According to LDA, Mg₂CdZnS₄ (#111) has a calculated Eg of 2.28 eV.
According to r2SCAN+SOC, AgHg₂Ga (#160) has a calculated Eg of 0.00 eV.
At the rVV10 level, NbRh2Hg (I4/mmm) shows a calculated Eg of 0.00 eV.
At the HSE06 level, V₂Co₃Ni (#65) (P = 10 GPa) shows a calculated Eg of 0.00 eV.
According to HISS+SOC, ZnSbP (#24) has a calculated Eg of 0.55 eV.
According to PBEsol+SOC, LaCoNiAs₂ (#119) (uniaxial [001] strain of -2%) has a calculated Eg of 0.00 eV.
According to HSE06, Sc₄AgAl₃ (#139) has a calculated Eg of 0.00 eV.
According to mBJ, Ca₃BPO₃ (#194) has a calculated Eg of 3.65 eV.
At the HSE06 level, Ge₂SSe₂Te (#156) shows a calculated Eg of 0.00 eV.
According to HSE06, potassium tetrafluorogallate (#123) has a calculated Eg of 7.58 eV.
At the r2SCAN level, KRb₂TeF (#123) shows a calculated Eg of 2.71 eV.
At the HSE12s level, Ac3LuO4Se2 (Cm) shows a calculated Eg of 3.10 eV.